Calculated properties

At the evGW@r2SCAN level, tetragonal MgMnSe₂ (P4̄m2) ((001)-plane biaxial strain: +2%) shows a calculated bandgap of 3.14 eV. At the DFT-PBEsol level, tetragonal Y₄HfRh₅ (P4/mmm) (uniaxial strain ∥ [001]: +1%) shows a volume per atom of 18.9 Å³/atom. According to vdW-DF-cx, monoclinic CaSnAs₂O₈ (C2/m) has a formation energy of -1.66 eV atom⁻¹. According to MACE-MPA-0 (machine-learned potential), BaSrTa2O6 (P4/mmm) has a minimum optical phonon frequency ω_min at the Γ point (imaginary modes negative) of 60.59 1/cm.